At the PBEsol level, the (110) surface of tetragonal Rh3PtAl4 (P4/mmm) (10.4 Å thick layer) shows a work function of 4.85 eV. According to optB88-vdW, monoclinic PtSe2Br2 (C2/m) has a theoretical band gap of 0.80 eV. At the r2SCAN level, a niobium-for-hafnium substitution in monoclinic Sr2HfSnO6 (P21/c) (1 in every 4 substituted) shows a lattice constant a of 5.736 Å, a lattice constant b of 5.754 Å, a lattice constant c of 9.957 Å, a mean distance from the doped site to its 6 nearest neighbours of 2.061 Å and a change in volume per atom of -0.267 %. At the PBEsol+SOC level, the (100) surface of tetragonal GdTe2 (P4/nmm) (8.8 Å thick layer) shows a surface energy of 0.54 J/m2. At the r2SCAN level, a tin-for-tungsten substitution in hexagonal WRh3 (P63/mmc) (25% Sn-doped) shows a lattice constant a of 5.483 Å, a lattice constant c of 4.387 Å, a mean distance from the doped site to its 12 nearest neighbours of 2.752 Å and a change in volume per atom of 1.685 %. At the PBEsol level, tetragonal UNiB4 (I4/mmm) shows a lattice constant a of 7.392 Å and a lattice constant c of 8.425 Å. At the HISS level, a manganese-for-antimony substitution (3-fold site) in monoclinic Sb2AsS2 (C2/m) (1 in every 12 substituted) shows a theoretical widest gap near the Fermi level of 0.424 eV, a theoretical gap between filled and empty levels of 0.424 eV, a net spin moment of the cell of 4 μB and a largest spin moment on one atom of 4.414 μB. At the AM05 level, orthorhombic LaZr2Sn (Cmcm) shows a density of states within about 0.2 eV of the Fermi level of 1.199 states/eV per atom. At the r2SCAN+D4 level, CaLa2ThN4 (I4/mmm) shows a volume of 17.6 Å³/atom. According to MACE-MPA-0 (machine-learned potential), the (100) surface of EuZn2Sn2 (P4/nmm) (4.5 Å film) has a surface energy of 0.61 J/m2. According to HSE06, the (110) surface of cubic NaCaP (F-43m) (19.0 Å thick layer) has a theoretical band gap of 1.99 eV. At the PBEsol level, a neutral lanthanum vacancy in orthorhombic LaPt (Cmcm) (simulation box of 24 atoms) shows a density of states within about 0.4 eV of the Fermi level of 0.643 states/eV per atom.